CrAs2 (C2/m), (100) surface, 7.6 Å film by r²SCAN (remark: doubtful: it includes the strain energy of another functional's geometry) → E<sub>surf</sub> 0.67 J/m2
Se3 Sn2 Sr1 (P-3m1, #164), As<sub>Se</sub> defect (next to 6 Sn), 1-in-12 replacement by HSE06 → calculated energy gap between occupied and unoccupied states 0.000 eV
Mg2 Ni1 O3 (P-3m1, #164), (11-20) face, slab thickness = 8.9 Å by HISS → conduction band minimum below the vacuum level 2.15 eV
As3 Cs1 Rb1 (Fmmm, #69), Sr<sub>Cs</sub> defect, 1-in-6 replacement by r²SCAN → substitution energy E<sub>sub</sub> 0.43 eV
Au1 Cu4 Sn1 (F-43m, #216), In<sub>Sn</sub> defect, 1-in-4 replacement by PBEsol (remark: doubtful) → substitution energy E<sub>sub</sub> -0.14 eV
Nb3WAl2C2 (P3m1), neutral N interstitial, 32-atom cell by LDA → mean density of states in a window of roughly ±0.4 eV centred on E<sub>F</sub> 0.388 states/eV per atom
Cd1 I2 (R-3m, #166), atomically thin sheet, 1L by r2SCAN+D3(BJ) → conduction band minimum below the vacuum level 3.72 eV
Cs2 Pd1 S2 (Immm, #71), (0 1 0) face, slab thickness = 11.0 Å by HSE06 → conduction band minimum below the vacuum level 2.77 eV
Fe1 Mn3 Ni3 Pt1 (Pm, #6) by PBEsol → mass density 10.39 g/cm3, mean distance to the closest neighbouring atom 2.440 Å, length of lattice vector a 5.009 Å, b-axis lattice constant 4.089 Å, unit cell dimension c 5.022 Å, angle between the a and c axes of the conventional cell 113.1 degrees
rock salt HfC (Fm-3m, #225), Cd<sub>Hf</sub> defect, 1-in-16 replacement by rVV10 → mean density of states in a window of roughly ±0.4 eV centred on E<sub>F</sub> 0.224 states/eV per atom
Be1 O1 (F-43m, #216), N<sub>O</sub> defect, 1-in-27 replacement by PBEsol → net μ<sub>spin</sub> per cell 1 μ_B, largest on-site spin moment 0.444 μ_B
KBC4N4 (I41/a), neutral C interstitial, 40-atom cell, from the pure elements by LAK (remark: doubtful: it includes the strain energy of another functional's geometry) → formation energy E<sub>f</sub> 2.37 eV
Au1 Rb1 Te1 (P6<sub>3</sub>/mmc, #194), (11-20) face, slab thickness = 9.4 Å by PBEsol → conduction band minimum below the vacuum level 2.73 eV
Ca1 Hg1 I2 (R-3m, #166), (11-20) face, slab thickness = 11.0 Å by HSEsol → conduction band minimum below the vacuum level 2.22 eV
Ga1 Pd2 Sr1 (P6<sub>3</sub>/mmc, #194), (10-10) face, slab thickness = 11.3 Å by PBEsol → E<sub>surf</sub> 1.32 J/m2
Ni1 Ti2 (Fd-3m, #227), W<sub>Ti</sub> defect (6-fold site), 1-in-16 replacement by PBEsol → mean density of states in a window of roughly ±0.4 eV centred on E<sub>F</sub> 1.438 states/eV per atom
Ag1 I1 In2 Te3 (Cm, #8) by r²SCAN → volume 37.5 Å³ per atom
CaAu2SiSe4 (I222) by r²SCAN → volume 26.5 Å³ per atom
Zr2Si (I4/mmm) by rVV10 → mean density of states in a window of roughly ±0.2 eV centred on E<sub>F</sub> 0.587 states/eV per atom
Ge1 Mn2 (I4/mmm, #139), (0 0 1) face, slab thickness = 12.3 Å by PBEsol → largest on-site spin moment 2.510 μ_B
Mo1 Pd3 Pt3 (P6<sub>3</sub>/m, #176), (0001) face, slab thickness = 11.2 Å by vdW-DF3-opt2 → mean density of states in a window of roughly ±0.2 eV centred on E<sub>F</sub> 0.876 states/eV per atom
breyite (CaSiO3) (P-1), Sn substituting for Si (site 1 of 3), 1 in 6 by r2SCAN+rVV10 → substitution energy E<sub>sub</sub> 5.35 eV
Co1 Fe2 Mn2 (R3m, #160), (11-20) face, slab thickness = 3.6 Å by r²SCAN → calculated E<sub>g</sub> 0.00 eV
Li1 N2 V1 (I-42d, #122), neutral v<sub>Li</sub> defect, vs. pure elements, 40 atoms/cell by SevenNet-0 (machine-learned potential) → formation energy E<sub>f</sub> 2.55 eV
SrScCuSSe2 (Cmcm), (110) surface, 11.2 Å film by HSE06 → conduction band minimum below the vacuum level 3.25 eV
Hf5 Si4 (P6<sub>3</sub>/mcm, #193) by HSE06 → ΔH<sub>f</sub> -0.78 eV per atom
Cd1 Mg1 Se1 Te1 (R3m, #160) by PBEsol → Voigt–Reuss–Hill shear modulus 13.92 GPa, E<sub>VRH</sub> 37.66 GPa, stiffness matrix element C11 67.47 GPa, stiffness matrix element C12 34.30 GPa, stiffness matrix element C13 28.85 GPa, stiffness matrix element C33 65.77 GPa
La4CoSb2 (Cmmm) by SevenNet-0 (machine-learned potential) (remark: doubtful: it relaxed to a cell whose proportions differ from the given one's by over 8%) → Voigt–Reuss–Hill shear modulus 12.56 GPa, E<sub>VRH</sub> 35.16 GPa, maximum zone-centre vibrational frequency of the computational cell 162.0 cm^-1, Poisson's ratio from the Hill-averaged bulk and shear moduli 0.400, longitudinal sound velocity v<sub>l</sub> (polycrystalline) 3.336 km s⁻¹, v<sub>t</sub> (polycrystal) 1.361 km s⁻¹
Ag1 Cu2 (Fd-3m, #227), Au<sub>Ag</sub> defect, 1-in-8 replacement by r²SCAN → substitution energy E<sub>sub</sub> -0.23 eV
HfSnGe2O8 (Imm2) by HSE06 → calculated E<sub>g</sub> 3.54 eV
Au1 Y2 Zn7 (P-4m2, #115), neutral Zn<sub>Y</sub> defect, 30-atom supercell by PBEsol → mean density of states in a window of roughly ±0.4 eV centred on E<sub>F</sub> 0.481 states/eV per atom
CaLaS2, (110) film, about 12 Å thick ({100} on the underlying cubic axes), with Mg for the outermost Ca by r²SCAN → E<sub>vac</sub> − E<sub>F</sub> 2.32 eV